NbVPt2 in P4/mmm; PET-OMat-S (machine-learned potential); volume per atom: 15.4 Å³/atom
Ag3AlGa2O6 in C2/m; MS1; volume per atom: 11.8 Å³/atom